## interstitial O in amorphous In-Ga-Zn oxide (In:Ga:Zn = 1:3:2), at a site where it rests at charge 0 as a peroxide ion, with O bonded to Ga at 1.88 Å, Zn at 2.08 Å, and O bonded to Ga at 1.84 Å, Fermi level at the conduction band minimum, against ½O2
DD-PBE0 results
remark: a learned potential made the glass; not checked against measurements, and a related check on crystals missed; a single hole may be bound too weakly; one site in one model
ΔEf (charge -1): -0.29 eV